Calculated properties

tetragonal HfZrCN (I-4m2), P incorporated on the C sublattice, 1 out of 8 by HISS => electronic DOS in a window of about ±0.4 eV centered on the Fermi energy 0.199 states/eV per atom
rhombohedral TiAlN2 (R-3m), (11-20) surface, 4.3 Å slab by MEAM (force field) => surface energy γ 2.68 J m-2
monoclinic Mg2InAl3O8 (C2/m), neutral vacant Mg site, 28-atom host supercell, chemical potentials taken from the elemental phases by SCAN+rVV10 (remark: doubtful: it includes the strain energy of another functional's geometry) => formation energy 8.86 eV
TaV2Ir3Rh3Co3 (P-1) by SevenNet-l3i5 (machine-learned potential) => Hill shear modulus 100.6 GPa, polycrystalline Young's modulus (Hill) 266.0 GPa, maximum zone-centre vibrational frequency of the computational cell 247.4 cm-1, ΔE_mix vs. Pmmm VIrRhCo and Pmmm TaIrRhCo 5.271 meV/atom, Poisson's ratio (Hill) 0.322, longitudinal acoustic velocity (polycrystalline average) 5.279 km s⁻¹
tetragonal Cs2N3Br (P4/mbm), (100) surface, 9.4 Å slab by HSEsol (remark: doubtful: it includes the strain energy of another functional's geometry) => surface energy γ 0.15 J m-2
rhombohedral Ta2NbP3 (R32), (10-10) surface, 9.9 Å slab by r2SCAN => surface energy γ 2.64 J m-2
cubic MgIrNiGa (F-43m), Co incorporated on the Ni sublattice, 1 out of 8 by r2SCAN => ΔE_sub 0.45 eV
Mg2Cu (Fddd), (010) surface, 4.5 Å film by PBEsol => surface energy γ 1.05 J m-2